formula, case, method, remark, "percolation barrier for migration, referenced to the deepest site, charge +2 [eV]"
V_O defect in amorphous InGaZnO₄ generated with a cooling rate of 270 K/ps, "structure 5, 168 atoms per cell", HISS, a learned potential made the glass; not checked against measurements; the highest saddle's energy is only estimated; corrected for the glass's own relaxation; a lower path may be missing, 0.91